Calculated properties

1. monoclinic Mo4S5Se3 (space group Pm), +0.8% (001) biaxial strain: GFN1-xTB (tight binding) mean electron effective mass 0.83 electron masses
2. trigonal Nb2Pb4O9 (space group P-3m1), at 2 GPa: r²SCAN mean electron effective mass 0.84 electron masses
3. AgHgBiS3 (space group Cc): mBJ mean electron effective mass 0.77 electron masses
4. rhombohedral BiFeO3 (space group R3c), +1.5% biaxial strain in the (0001) plane, other dimensions held: GGA-PBE (remark: doubtful) mean electron effective mass 7.54 electron masses